Within GFN1-xTB (tight binding), GeSi7C8 (Pm) is found to have a me* of 0.53 mₑ.
Within PBE+D3, MgZnO2 (#156) (uniaxial strain ∥ [0001]: +1.5%, transverse dimensions constant) is found to have a me* of 0.27 mₑ.
Within GFN1-xTB (tight binding), SnSi11 (Cm) (remark: doubtful) is found to have a me* of 0.41 mₑ.
Within GGA-PBEsol, Ca3ZnO4 (#123) is found to have a me* of 0.39 mₑ.
yavapaiite-type BaSnP2O8 (under uniaxial strain of +2.4% in the [001] direction) was studied in r2SCAN+D3(BJ)-ATM, where its me* equals 0.62 mₑ.
Within PW91, SnSiO4 (#82) is found to have a me* of 0.62 mₑ.
Li5AgO2S (P4/mmm) (+1.5% uniaxial strain along [100], other dimensions held) was studied in GGA-PBEsol (remark: doubtful), where its me* equals 0.76 mₑ.
CsRbZrF6 (P-3m1) (P-3m1 order with 100% unlike pairs) was studied in GGA-PBEsol (remark: doubtful), where its me* equals 2.86 mₑ.
HfZrTiO6 (#156) was studied in GGA-PBEsol, where its me* equals 1.70 mₑ.
ScAlN2 (#141) was studied in GGA-PBEsol, where its me* equals 0.35 mₑ.
Within GGA-PBE, TlAg3Se2 (C2/m) (-0.8% biaxial strain in the (001) plane) is found to have a me* of 0.23 mₑ.
tin carbide (SnC) (#186) (under uniaxial strain of -1.5% in the [1-100] direction) was studied in GGA-PBEsol, where its me* equals 0.09 mₑ.